crystal, space group, method, enthalpy of formation [eV/atom]
LuScGe2O7, "C2, no. 5", SevenNet-0+D3(BJ) (machine-learned potential), -2.71
TaRu3, "P63/mmc, no. 194", hybrid DFT (HSE06), -0.26